(100)-oriented As2 Mg1 surface [I4₁22] by r2SCAN -> specific surface energy 0.69 J/m²
(022̄1)-oriented Al3 Fe1 Lu2 surface [R3̄m] by r2SCAN -> specific surface energy 1.54 J/m²
(311)-oriented C27 Fe1 Si26 surface [F4̄3m] by r2SCAN -> specific surface energy 3.68 J/m²
(111̄)-oriented ordered MgSn₀.₅Ge₀.₅As₀.₀₆₂₅P₁.₉₃₇₅ surface [P1] by r2SCAN -> specific surface energy 0.80 J/m²